Calculated properties

| Crystal | System | Functional | Remark | Result |
|---|---|---|---|---|
| a-InGaZnO4 cooled at a rate of 3 × 10¹² K/s | O atom (bonded to 1 In, 1 Ga and 2 Zn at 1.87 to 2.20 Å), melt-quench model no. 7, without defects | r2SCAN with semicore states | such values missed their lab check; a learned potential made the glass | quadrupole coupling C_Q of ¹⁷O -2.88 MHz |
| amorphous InGaZnO_x (In/Ga/Zn molar ratio 4/2/3) | O atom (of a hydroxyl; neighbours Zn at 2.00 Å (which has 4 O), In at 2.13 Å (6 O), In at 2.22 Å (6 O); H at 1.026 Å; 1.03 Å from the defect) at interstitial H (charge +1; as a hydroxyl; nearest metals Zn at 2.2 Å, Zn at 2.6 Å, In at 2.6 Å, In at 2.7 Å and In at 2.8 Å) | r2SCAN | such values missed their lab check; a learned potential made the glass | quadrupole coupling C_Q of ¹⁷O -3.26 MHz; field-gradient asymmetry η 0.41 |